[HSE06 hybrid DFT] orthorhombic CsKMoOF5 (Imm2): maximum first-shell bond length around cesium = 3.351 Å
[DFT (PBEsol)] orthorhombic intermetallic NbV5 (Cmmm): atomic volume = 14 Å^3/atom
[DFT-LDA] trigonal Nb2WSi3C6 (P3m1), +2.25% shear strain between [11-20] and [0001]: density of states within about 0.4 eV of the Fermi energy = 0.393 states/eV per atom
[r²SCAN+D3(BJ)] CaTiH6 (R-3m): formation energy per atom = -0.1 eV per atom
[SevenNet-0 (machine-learned potential)] orthorhombic silver indium chloride Ag2InCl5 (Cmcm): min. optical phonon freq. at Γ (imag. as negative) = 17.83 cm^-1
[PBEsol+D3(BJ)] monoclinic magnesium cadmium iodide Mg2CdI6 (C2/m): calculated bandgap = 2.4 eV
[r2SCAN meta-GGA] TiZrCN (R3m): atomic volume = 11 Å^3/atom
[vdW-DF2] Pd4InSn2Sb (I4/mmm) (remark: doubtful): density of states within about 0.2 eV of the Fermi energy = 0.620 states/eV per atom
[r2SCAN meta-GGA] tetragonal scandium aluminum gallium oxide Sc6AlGaO (I-4m2): density of states within about 0.4 eV of the Fermi energy = 0.972 states/eV per atom
[r2SCAN meta-GGA] rhombohedral zirconium nitride Zr5N4 (R-3m): atomic volume = 13 Å^3/atom
[r2SCAN meta-GGA] Mn3Ir4Ga (Pmmm): magnetic moment = 1.3 μB/atom
[DFT (PBEsol)] trigonal intermetallic RuCuCo (P3m1): atomic volume = 12 Å^3/atom
[DFT (PBEsol)] monoclinic intermetallic Co2AgPd (P21/m): volumetric mass density = 10.45 g/cm3, mean NN distance = 2.502 Å, length of lattice vector a = 4.592 Å, unit cell dimension b = 2.668 Å, c lattice constant = 8.798 Å, lattice angle β of the conventional cell = 101.6 deg
[mTASK] cubic strontium chromium niobium oxide Sr2CrNbO6 (Fm-3m), spins alternating (001) planes: magnetic moment = 0.0 μB/atom
[rMGGAC] CdSbI (P21/m): me* = 0.24 m_0
[MACE-MPA-0 (machine-learned potential)] rhombohedral calcium lanthanum lead oxide CaLa2PbO6 (R-3): modulus of rigidity (Hill average) = 45.15 GPa, Young's modulus E in the Hill approximation = 114.9 GPa, stiffness matrix element C11 = 180.7 GPa, stiffness matrix element C12 = 80.67 GPa, stiffness matrix element C13 = 37.91 GPa, stiffness matrix element C33 = 117.2 GPa
[HSE06 hybrid DFT] cubic intermetallic Au2CoSn (F-43m): magnetic moment = 0.5 μB/atom
[MS2] orthorhombic ordered Mo0.75W0.25Te2 (Imm2), +1.5% biaxial strain in the (010) plane, other dimensions held: me* = 0.73 m_0
[HISS] hexagonal close-packed niobium: density of states within about 0.2 eV of the Fermi energy = 1.023 states/eV per atom, mean magnitude of the group velocity on the Fermi surface = 5.768 10⁵ m/s, total energy with respect to the body-centered cubic phase = 313.1 meV/atom
[PET-OMAD-S (machine-learned potential)] orthorhombic Li2CdGeSe2Te2 (Fmm2): formation energy per atom = -0.6 eV per atom
[PET-OMat-S (machine-learned potential)] tetragonal intermetallic Mn4CoAl5 (P4/mmm): stiffness matrix element C44 = 121.9 GPa, Hill-averaged Poisson ratio = 0.242, polycrystalline longitudinal sound velocity = 7.103 km s⁻¹, speed of sound (shear waves, polycrystal) = 4.142 km s⁻¹, Debye temperature from elastic wave velocities = 582.7 K
[DFT (PBEsol)] monoclinic PbZnSSe (Cm): formation energy per atom = -0.5 eV per atom
[DD-r²SCANH] cubic Rb2KNF6 (Fm-3m): calculated bandgap = 6.6 eV
[SG4] AgSbS (Pnma): atomic volume = 26 Å^3/atom